DFT results

SrAg2Al2 (P4/nmm) by HISS → calculated band gap 0.00 eV
BaNiSnGe2 (1 0 0) (I4mm), slab thickness = 6.9 Å by HSE06 → calculated band gap 0.00 eV
La6SbBi5 (0 1 0) (C2/m), slab thickness = 6.9 Å by r²SCAN → calculated band gap 0.00 eV
half-Heusler MgPdSb by HISS → calculated band gap 0.00 eV
NbMoO4 (1 0 0) (I-4m2), slab thickness = 4.0 Å by HSE12s+SOC → calculated band gap 0.00 eV
ScAu2Zn2Ga (11-20) (P-3m1), slab thickness = 8.9 Å by HISS → calculated band gap 0.00 eV
Sc2FeIn (1 1 0) (P4/mmm), slab thickness = 4.5 Å by PBEsol → calculated band gap 0.00 eV
Ag3Hg2In3Se8 (P-4) by HSE06 → calculated band gap 0.62 eV
Ru3PtNi2 (Pmma) by SOGGA → calculated band gap 0.00 eV
Hf5RhSb2 (1 0 1) (I4/mcm), slab thickness = 12.2 Å by r²SCAN → calculated band gap 0.00 eV
CsIF6 (R-3), (11-20) surface, 8.1 Å film by HSE06 → calculated band gap 5.88 eV
Mg3PtAl3Ge2 (10-10) (P-62m), slab thickness = 17.5 Å by HSE06 → calculated band gap 0.00 eV
YbAl2Ge2, (0001) film, thickness ≈ 14 Å, Cd substituted for the outermost Al by rMS-RPBEl (remark: 4f levels left out) → calculated band gap 0.00 eV
Pu2Pd2In (1 0 0) (P4/mbm), slab thickness = 3.7 Å by HSE06 (remark: not the ground state) → calculated band gap 0.00 eV
Ba2Pt3Zn6 (P-62m) by HSE06 → calculated band gap 0.00 eV
MgY2Te4 (C2/m), (010) surface, 8.5 Å film by HSE06 → calculated band gap 2.48 eV
PbCd2STe2 (11-20) (P3m1), slab thickness = 4.7 Å by HSE06 → calculated band gap 2.81 eV
NbWO4 (1 1 0) (I4_1md), slab thickness = 4.9 Å by PBEsol → calculated band gap 0.00 eV
Ti2NbMo3 (0 1 0) (Amm2), slab thickness = 6.5 Å by HSE06 → calculated band gap 0.00 eV
PtSTe (Cm) by r2SCAN+SOC → calculated band gap 0.00 eV
GdCoSi3 (I4mm), (100) surface, 6.0 Å film by HSE06 → calculated band gap 0.00 eV
BaInAlTe4 (P4/nbm) by r²SCAN → calculated band gap 1.32 eV
VWFe2, (110) film, ca. 8 Å thick by HSE12s → calculated band gap 0.00 eV
AlB2N3 (P6_3/mcm), sheet, 3 ML by HSE06 → calculated band gap 4.58 eV